Crystal; Space group; System; Functional; Remark; Energy of formation [eV per atom]
Hf3TaAl2C2; P-3m1; -; r2SCAN; -; -0.76
SrHOCl; C2/m; -; optB88-vdW; -; -2.46
CeNi2In; Fm-3m; -; SevenNet-0 (machine-learned potential); -; -0.40
trigonal FeRbO₆I; P312; -; PBEsol; doubtful: two programs disagree under PBEsol; -0.93
tetragonal Ni₂La₃N₆; I4/mmm; -; r2SCAN; "not the ground state; doubtful"; -0.38
HfMoS2Te2; P3m1; -; SCAN; doubtful: it includes the strain energy of another functional's geometry; -0.79
orthorhombic Ta₅PbGe₆; Cmmm; -; SCAN; doubtful: it includes the strain energy of another functional's geometry; 0.13
orthorhombic SnAg₂SSe₂; Cmc2₁; -; HSE06; -; -0.32
rhombohedral Sb₃InTe₆; R3̄m; ordered, space group R3̄m, 0% unlike pairs; rev-vdW-DF2; -; -0.16
TaNb4TiC3; Cm; -; HSE06; doubtful: it includes the strain energy of another functional's geometry; -0.71
tetragonal VTaSi₂As₂; P4mm; -; LDA; -; -0.55
Ag3SeO3F3; R3; -; r2SCAN+rVV10; -; -0.87
In4BiS3; I4/mmm; -; r2SCAN; -; -0.41
triclinic gallium tantalate; P1; -; SevenNet-l3i5 (machine-learned potential); -; -2.38
orthorhombic lithium gallium sulfide; Amm2; -; PBEsol; -; -0.91
orthorhombic SnHg₅Se₅Te; Pmm2; -; r2SCAN; -; -0.18